Simulation summary

| crystal | case | theory | remark | result |
|---|---|---|---|---|
| thermal ALD of Mo on Mo(110) from MoO2(acac)2, then HCOOH | doses: 10 Pa for 2 s then 100 Pa for 10 s, with 5 s purges, acac: acetylacetonate | a mean-field microkinetic model on r2SCAN+rVV10//rev-vdW-DF2 (worse than guessing on published processes) | this model missed its lab check; the model has no sink for the precursor's carbon, so any that stays limits growth; saturation is unsure, as dense layers rebuild the surface; no growth of Mo, with solid C favoured; that may be false, as this functional puts deposition too far uphill | net Mo deposition per ALD cycle at 100 °C 0.00 atoms/nm²; net Mo deposition per ALD cycle at 200 °C 0.00 atoms/nm²; net Mo deposition per ALD cycle at 300 °C 0.00 atoms/nm² |
| thermal atomic layer deposition of MoSi2 from MoO2Br2 followed by SiH2I2 on the Si-terminated (112) surface of tetragonal MoSi2 | doses: 10 Pa for 2 s then 100 Pa for 10 s, with 5 s purges | a mean-field microkinetic model on r2SCAN+rVV10//rev-vdW-DF2 (worse than guessing on published processes) | this model missed its lab check; some by-products' volatility is assumed; saturation is unsure, as dense layers rebuild the surface; no growth of MoSi2, with solid SiO2 favoured; that may be false, as this functional puts deposition too far uphill; not yet steady | net Mo deposition per ALD cycle at 300 °C 0.00 atoms/nm²; net Si deposition per ALD cycle at 300 °C 0.0076 atoms/nm² |
| thermal ALD cycle MoO2Cl2 → purge → SiH2Cl2 → purge for Mo3Si on the Si-terminated (110) surface of Mo3Si | doses: 10 Pa for 2 s then 100 Pa for 10 s, with 5 s purges | a mean-field microkinetic model on RPBE//rev-vdW-DF2 (worse than guessing on published processes) | this model missed its lab check; some by-products' volatility is assumed; saturation is unsure, as dense layers rebuild the surface; no growth of Mo3Si, with solid SiO2 favoured; that may be false, as this functional puts deposition too far uphill | net Mo deposition per ALD cycle at 200 °C 0.00 atoms/nm²; net Si deposition per ALD cycle at 200 °C 0.00 atoms/nm²; net Mo deposition per ALD cycle at 300 °C 0.024 atoms/nm²; net Si deposition per ALD cycle at 300 °C 0.047 atoms/nm²; net Mo deposition per ALD cycle at 400 °C 0.079 atoms/nm²; net Si deposition per ALD cycle at 400 °C 0.16 atoms/nm² |